First-principles data

Crystal & Space group & System & Functional & Remark & Result \\
\hline
Ba4Ti3O10 & Fmm2 & H_O (site 2 of 4), on 1 of 20 sublattice sites & r²SCAN+rVV10 & doubtful: the moment doesn't fit the electron count, so bands are partly filled on this k-mesh & calculated widest gap near the Fermi level 2.234 eV; calculated gap between filled and empty levels 0.000 eV \\
WAl4 & Cm & Na substituting for W (11-fold site), 1 in 6 & r²SCAN & - & substitution energy 2.66 eV \\
Si2CGe & Pmc21 & neutral Ge-on-Si antisite (site 3 of 4), 32-atom cell, from the pure elements & HSE & doubtful: it includes the strain energy of another functional's geometry & formation energy 0.40 eV \\
Fe3Co & Cmmm & - & r²SCAN & - & lattice constant a 5.704 Å; lattice constant b 11.35 Å; lattice constant c 2.834 Å \\
Li2CoGeS4 & Pc & neutral S_i, 32-atom supercell & GGA-PBEsol & - & net spin moment of the cell 10 μB; largest spin moment on one atom 2.090 μB \\
Co3Zn & R-3m & - & HSEsol & - & density of states within about 0.2 eV of the Fermi level 0.368 states/eV per atom; spin polarisation near the Fermi level -42.50 %; largest spin moment on one atom 2.004 μB \\
ordered Ca2NBr0.5I0.5 & R-3m & - & PET-MAD-S 1.6 (machine-learned potential) & - & lowest optical phonon at the zone centre (negative if imaginary) 57.47 cm⁻¹ \\
ordered Mg0.5Cd0.5O & Pmmn & (010) surface plane, film thickness 6.7 Å & r²SCAN+D3(BJ) & - & ionization energy 5.13 eV \\